Calculated properties

At the r2SCAN+rVV10 level, ZB Al0.75Sc0.25N containing 16.7% yttrium (cation basis) (no applied stress, one SQS realization with cell contents Al28Sc12Y8N48) shows a mean net Bader charge of Al of 2.48 e, a mean net Bader charge of Sc of 1.85 e, a mean net Bader charge of Y of 1.94 e and a mean net Bader charge of N of -2.23 e.

According to HSE06 on r2SCAN+rVV10 geometries, sphalerite-type GaN with 12.5% Be occupancy of the cation sites and a compensating vacancy fraction of 4.17% on the N sites (no applied stress, one SQS realization with cell contents Ga42Be6N46) (remark: not checked against measurements) has a total energy difference with respect to the wurtzite phase of 43.9 meV per formula unit.

According to DFT-HSE06, iridium replacing gallium (Ir_Ga) in InGaZnO4 (space group P2/m) (Ga and Zn ordered in rows, charge +3, spin 1/2, about Cs symmetry, nucleus: In with 6 O at 2.15 to 2.33 Å, 3.73 Å from the atom with the most spin) (remark: the isotropic part lacks core polarization) has a smallest-magnitude principal value of the ¹¹⁵In hyperfine tensor of -7.79 MHz, an intermediate-magnitude principal value of the ¹¹⁵In hyperfine tensor of -7.93 MHz and a largest-magnitude principal component of the indium-115 hyperfine interaction of -8.33 MHz.

According to r2SCAN with half a core hole, an O atom (neighbours In at 2.09 Å (which has 5 O), In at 2.13 Å (4 O), Zn at 2.17 Å (4 O), In at 2.39 Å (5 O); 1.39 Å from the defect) at an O vacancy (charge +2; the missing O was bonded to 4 In; nearest metals In at 2.1 Å, In at 2.4 Å, In at 2.6 Å, In at 2.6 Å and Zn at 3.4 Å) in amorphous In-Ga-Zn oxide (In:Ga:Zn = 10:1:1) (remark: such values missed their lab check; a learned potential made the glass) has an O K-edge NEXAFS onset shift referenced to the same atom without the defect of 0.00 eV and a defect-induced shift of the same atom's O K-edge absorption centroid of -0.99 eV.

According to r2SCAN+rVV10, the reaction SiHCl3 → SiHCl2* + Cl* (opening one of the surface's Si-Ge bonds) on Si0.5Ge0.5(100)-(2×1), with one Cl on each dimer atom (1.22 nm² cell) (remark: one random arrangement of the alloy) has a d_Si-Ge (new bond, product state) of 2.43 Å and a d_Cl-Si (new bond, product state) of 2.07 Å.

According to r2SCAN ΔSCF on r2SCAN+rVV10 geometries, a surface Al atom (bonded to 3 O, and to I of the adsorbate; 0.5 Å above the adsorbate-free surface's top heavy atom) beside reacted HfI4 (split into HfI3 (on Al and O) and I (on Al)) on bare, unpassivated (0001) surface of the α polymorph of Al2O3 (0.73 nm⁻² coverage) (remark: its lab check passed, but had no case like this; its calibration, in a metal, may not carry over; other products may be lower) has an Al 2p3/2 core ionization energy (relative to the vacuum level of the surface with no adsorbate, calibrated using one experimental peak) of 77.78 eV.

At the RPBE//r2SCAN+rVV10 level, the etch step (*Ge)3GeCl + HF(g) → (*Ge)3GeF + HCl(g) (HF replacing Cl) on slab of Ge(111) whose top-layer atoms are each capped with one Cl (1.25 nm² supercell) (remark: r2SCAN+rVV10 missed its lab check on barriers) shows an activation energy from the adsorbed state of 1.41 eV, a TS energy relative to isolated reactants of 1.44 eV and a backward barrier from the surface-bound products of 1.29 eV.

According to transition-state theory on ωB97M-V//r2SCAN+rVV10, (2,4-dimethylpentadienyl)(ethylcyclopentadienyl)ruthenium adsorbed on β-Si3N4(0001) with 6.0 OH and 6.0 NH per nm² (1.50 nm² cell) (remark: not checked against measurements; the slab has a lower form) has an Arrhenius parameter Ea of molecular desorption at 250 °C of 0.98 eV, a log10 of the first-order rate constant for molecular desorption in s⁻¹ at 150 °C of 6.3, a log10 of the first-order rate constant for molecular desorption in s⁻¹ at 250 °C of 8.6, a log10 of the first-order rate constant for molecular desorption in s⁻¹ at 350 °C of 10.1 and a log10 of the first-order rate constant for molecular desorption in s⁻¹ at 450 °C of 11.1.

According to r2SCAN-D4//ωB97X-D3(BJ), gaseous CrOBr3⁺ (singlet, cation of: tribromooxochromium) (remark: a ground state's spin is unsure) has a ΔE(singlet → triplet) excluding zero-point energy of 1.58 eV.

According to DFT-r2SCAN, interstitial H in amorphous Ga-Zn oxide (Ga:Zn = 5:1) (remark: a learned potential made the glass; probably too shallow; leaves out levels buried in the valence band) has a σ_sites of the occupied KS H level, charge -1 of 0.17 eV.

According to r2SCAN+rVV10, the reaction O-H* + HfCp2Cl2 → O-Hf(C5H5)2Cl* + HCl (HfCp2Cl2 = dichlorobis(cyclopentadienyl)hafnium) on model native oxide of Mo: a-MoO3, 4.1 OH nm⁻² (1.46 nm² surface unit cell) (remark: not checked against measurements; one patch of a glass that a learned potential made) has a reaction energy from the separated reactants to the separated products of -0.56 eV.

At the vdW-DF2 level, Si(nPr)(OMe)3 adsorbed on TiN(111), with a full layer of O in the places of the next N, and H on one O in three (associative (non-dissociative) adsorption at 0.62 nm⁻²) (remark: not checked against measurements; an idealized termination) shows a binding energy to the surface (negative if bound) of -1.04 eV.

According to HSE06 on r2SCAN+rVV10 geometries, polar orthorhombic (Pca21) Hf0.5Zr0.5O2 ((001) film at -2% biaxial strain, one quasi-random Hf16Zr16O64 cell, lowest unconstrained path found for polarization reversal in 32 formula units) (remark: not checked against measurements; the path passes a structure below both polar states) has a polarization reversal barrier of 33.0 meV per formula unit.

At the DFT-PBEsol level, barium replacing silicon (Ba_Si) in β-SiC (charge state +2, 4 unpaired electrons) shows a nearest-neighbor Ba–C distance (4 C atoms) of 2.38 Å and a radial force constant kr between Ba and each of its 4 nearest C neighbours of 6.9 eV/Å².

At the transition-state theory on r2SCAN+rVV10 level, the reaction Si-N + H2O → Si-OH + H-N of one molecule with one Si-N bond in amorphous Si52N56H16 (a model of Si-rich SiN:H at 13 at.% H concentration) (at one 1.73 Å bond picked as typical, with the attacked Si bonded to 1 H, 2 N and 1 Si, and the leaving N to 3 Si at angles of 108° and 127° to the bond) (remark: not checked against measurements; the glass is a bond-switching model; other bonds change too; may be several orders of magnitude too high; the attacked bond doesn't fully break; no tunnelling or back reaction) shows a log₁₀ of the pseudo-first-order rate constant per bond in s⁻¹, in equilibrium with gas at 1 bar and 25 °C of -17.9.

At the rev-vdW-DF2 level, a layer of adsorbed NH2 on β-Mo2N(001) with mixed Mo/N termination (1.08 nm² surface supercell) shows a Φ at 6.5 adsorbates per nm² of 2.88 eV, a mean Bader partial charge summed over each adsorbate, at 6.5 adsorbates per square nanometer of -0.50 e, a Φ at 7.4 adsorbates per nm² of 2.86 eV, a mean Bader partial charge summed over each adsorbate, at 7.4 adsorbates per square nanometer of -0.49 e, a Φ at 9.3 adsorbates per nm² of 3.02 eV and a mean Bader partial charge summed over each adsorbate, at 9.3 adsorbates per square nanometer of -0.48 e.

According to r2SCAN ΔSCF on r2SCAN+rVV10 geometries, a surface O atom (bonded to H and Si, and to Hf of the adsorbate; level with the adsorbate-free surface's top heavy atom) beside the adsorbed product of the step O-Hf(NEt2)3* → O-HfH(NEt2)2* + EtN=CHMe (earlier: Hf(NEt2)4 binds at O-H and loses NEt2 as HNEt2) on low-cristobalite SiO2 (101) facet terminated by single silanols at 4.9/nm² (0.61 nm⁻² coverage) (remark: its lab check passed, but had no case like this; the product may have lower forms) has an O 1s core ionization energy (relative to the vacuum level of the surface with no adsorbate, calibrated using one experimental peak) of 538.85 eV, an O 1s relative binding energy (substrate line set to zero) of 0.88 eV, an O 1s XPS shift due to initial-state effects, measured from the substrate's own peak of 0.82 eV and a final-state term of ΔEB(O 1s) relative to the substrate peak of 0.06 eV.

At the optB86b-vdW level, the PtSe2/PtSe2 bilayer in AbC CbA registry with the top layer rotated in plane by 180° (biaxial strain ε = +4%, site order: bottom to top, uppercase = anion) (remark: not checked against measurements; sensitive to the choice of valence shells) shows a total energy relative to the AbC AcB stacking of 167.15 meV per unit cell and a perpendicular distance between facing atomic planes of neighbouring layers of 3.693 Å.

At the PBE0-D3(BJ)//ωB97X-D3(BJ) level, the gas-phase oxidative addition of HCl to Ni(CO)3 to form NiHCl(CO)3 (remark: the same calculation in ωB97M-V missed its lab check on transition metals' reaction enthalpies) shows a reaction enthalpy ΔHr (298 K) of 26.7 kJ/mol.

At the CCSD(T)//ωB97X-D3(BJ) level, the unimolecular gas-phase decomposition of ZrCl(NH2)2 to ZrCl(NH2) + NH2 (remark: not checked against measurements; a ground state's spin is unsure) shows a bond dissociation energy (BDE) at 0 K of 4.63 eV.

At the optB86b-vdW on r2SCAN geometries level, nickel replacing zirconium (Ni_Zr) in ZrB2 (space group P6/mmm) (remark: not checked against measurements; may not be converged with the cell's size) shows a solution energy of Ni relative to bulk Ni and bulk Zr of 4.60 eV.

According to PW6B95-D3(BJ)//ωB97X-D3(BJ), SiH3N(CH3)2 + Zn(C2H5)2 → SiH2(CH2CH3)(N(CH3)2) + ZnH(C2H5) (ligand exchange, gas phase) (remark: not checked against measurements) has a reaction enthalpy ΔHr (298 K) of -28.9 kJ/mol.

According to DFT-r2SCAN, a free-standing (110) slab, 1.17 nm thick, of Ta (space group Im-3m) (slab of 5 atomic layers, ordered N adlayer (6.5 atoms/nm²) on the top surface, 300 K, transport along [1-1-1], projected onto atomic spheres) has a proportion of the total ballistic conductance G_bal in the nitrogen adlayer of 1.4 %, a ballistic conductance projected onto layer 1 from the top, normalized to the total of 15.7 %, a ballistic conductance projected onto layer 2 from the top, normalized to the total of 17.8 %, a ballistic conductance projected onto layer 3 from the top, normalized to the total of 20.1 %, a ballistic conductance projected onto layer 4 from the top, normalized to the total of 19.9 % and a ballistic conductance projected onto layer 5 from the top, normalized to the total of 24.9 %.

At the r2SCAN+rVV10 level, the etch step *Hf + *OH + HF(g) → *Hf-F + H2O(g) (HF turning OH into H2O) on hydroxylated HfO2(-111) in the monoclinic phase, with terminal OH at 2.3 per nm², bridging OH at 2.3 per nm² and H2O at 2.3 per nm² (surface unit cell of 1.31 nm²) shows a hafnium-fluorine distance in the transition-state geometry, for the bond that forms of 3.04 Å, an oxygen-hydrogen distance in the transition-state geometry, for the bond that forms of 1.37 Å, an interatomic F-H distance in the activated complex (bond cleaved by the reaction) of 1.03 Å, an interatomic O-Hf distance in the activated complex (bond cleaved by the reaction) of 2.15 Å and a lower bound on the imaginary frequency of the transition state of 57 cm⁻¹.